Computed values

## cubic yttrium oxide (space group No. 206), copper replacing yttrium, charge 0, spin 1, on the Y site with 6 O at a mean 2.28 Å, about S6 symmetry, nucleus: Cu with 6 O at 2.13 Å, part of the defect and with the most spin
PBEsol on HSE06 geometries results
remark: transition-metal guests' couplings missed their lab check; the orbital term is left out, and may be large
⁶³Cu anisotropic hyperfine constant b (A∥ = a + 2b): -20.5 MHz

## α-alumina, complex of gallium replacing aluminum and the copper interstitial, charge +2, spin 1/2, about C1 symmetry, nucleus: Cu with 6 O at 1.90 to 2.04 Å and 2 Al at 2.24 to 2.25 Å, part of the defect and with the most spin
DFT-HSE06 results
remark: transition-metal guests' couplings missed their lab check; the orbital term is left out, and may be large
⁶³Cu anisotropic hyperfine constant b (A∥ = a + 2b): 273 MHz

## 3C-silicon carbide, copper replacing silicon, 3C polytype, charge 0, spin 3/2, about Td symmetry, nucleus: Cu with 4 C at 2.01 Å, part of the defect and with the most spin
DD-PBE0 on HSE06 geometries results
remark: transition-metal guests' couplings missed their lab check; the orbital term is left out, and may be large
⁶³Cu anisotropic hyperfine constant b (A∥ = a + 2b): 0.00 MHz